- K<sub>4</sub>ZrSe<sub>4</sub> (space group P4<sub>2</sub>/nmc, No. 137): G0W0@r²SCAN calculated E<sub>g</sub>^G₀W₀ 4.62 eV
- CdInPS (space group R3m, No. 160): G0W0@r²SCAN calculated E<sub>g</sub>^G₀W₀ 1.70 eV
- cesium hexafluorosilicate (Cs<sub>2</sub>SiF<sub>6</sub>) (space group Fm-3m, No. 225): G0W0@r²SCAN calculated E<sub>g</sub>^G₀W₀ 12.17 eV
- NdZnSbO (space group P4/nmm, No. 129): G0W0@r²SCAN (remark: 4f levels left out) calculated E<sub>g</sub>^G₀W₀ 0.92 eV